DFT-r2SCAN predicts that an In atom (neighbours O at 2.03, 2.07, 2.09, 2.25 and 2.34 Å; nearest metal Ga at 3.22 Å; 5.47 Å from the defect) at an O vacancy holding one H (charge 0; as H on metal; the missing O was bonded to 1 Ga and 2 Zn; nearest metals Ga at 1.7 Å, Zn at 2.1 Å, In at 2.6 Å, Zn at 3.0 Å and Zn at 3.4 Å) in InGaZnO4 with an amorphous structure (remark: a learned potential made the glass; this form is never the stable one in HSE06) has a net s spin on the atom (in its PAW sphere) of 0.005 electrons, a net p spin on the atom (in its PAW sphere) of 0.002 electrons and a net d spin on the atom (in its PAW sphere) of 0.000 electrons.